First-principles data

compound, functional, remark, adsorption energy (negative if bound) [eV], "formation energy (against HCl(g), SiH4(g) and H2(g)) [eV]"
SiH2Cl2 adsorbed on Si-terminated IrSi(011) (axes b < a < c), RPBE//rev-vdW-DF2, "the same calculation in rev-vdW-DF2 missed its lab check; some starts fell apart, so it may be short-lived", 0.24, -1.18